First-principles data

Formula & Symmetry & Case & Method & Remark & Result \\
\hline
HfO$_{2}$ (hafnium(IV) oxide) & P4$_{2}$/nmc, tetragonal & neutral point defect V$_\text{Hf}$, 24-atom simulation cell & PBE & - & net μ$_{spin}$ per cell 4 μB; maximum local spin moment 0.631 μB \\
SiC (carborundum) & I$\bar{4}$m2, tetragonal & point defect B$_\text{C}$, +0.5% equibiaxial strain parallel to (001), B doping level 12.5% & PBE+D3(BJ) & doubtful & net μ$_{spin}$ per cell 0.089 μB; maximum local spin moment 0.020 μB \\
chalcopyrite cadmium tin diphosphide & - & point defect Bi$_\text{Sn}$, 1-in-8 replacement & PBEsol & doubtful & net μ$_{spin}$ per cell 0.090 μB; maximum local spin moment 0.007 μB \\
MnFe2Al & R-3m & neutral Al vacancy, 32-atom cell & LDA & doubtful & net μ$_{spin}$ per cell 0.003 μB; maximum local spin moment 1.965 μB \\
GaAl$_{5}$P$_{2}$As$_{4}$ & Cm, monoclinic & neutral point defect As$_\text{i}$, 36-atom simulation cell & r²SCAN & - & net μ$_{spin}$ per cell 1 μB; maximum local spin moment 0.206 μB \\
AgCrSe$_{2}$ (silver chromium diselenide) & R3m, rhombohedral & neutral point defect F$_\text{i}$, 28-atom simulation cell, +1% equibiaxial strain parallel to (0001) & LDA & - & net μ$_{spin}$ per cell 20 μB; maximum local spin moment 3.366 μB \\
half-Heusler ScPtSb & F-43m & Au substituting for Pt, 1 in 8 & r²SCAN & doubtful & net μ$_{spin}$ per cell 0.249 μB; maximum local spin moment 0.012 μB \\
Al$_{2}$SeS & - & point defect Bi$_\text{S}$ in a sheet, 1-in-8 replacement & PBEsol & - & net μ$_{spin}$ per cell 1 μB; maximum local spin moment 0.192 μB \\
TlAlF$_{4}$ (thallium tetrafluoroaluminate) & I4/mcm, tetragonal & point defect Si$_\text{Al}$, 1-in-4 replacement & mBJ & doubtful & net μ$_{spin}$ per cell 0.333 μB; maximum local spin moment 0.019 μB \\
Al$_{7}$P$_{2}$As$_{5}$ & R3m, rhombohedral & point defect Ge$_\text{Al}$ (site 5 of 7), 14.3% Ge doping & vdW-DF-cx & doubtful & net μ$_{spin}$ per cell 0.127 μB; maximum local spin moment 0.066 μB \\
K2NiF4-type Sr$_{2}$MnO$_{4}$ & - & point defect Cr$_\text{Mn}$, 1-in-4 replacement & LDA & - & net μ$_{spin}$ per cell 1 μB; maximum local spin moment 2.137 μB \\
W$_{3}$MoSe$_{8}$ & Pmm2, orthorhombic & neutral point defect V$_\text{W}$ (site 3 of 3), 24-atom simulation cell & HSEsol & doubtful & net μ$_{spin}$ per cell 0.000 μB \\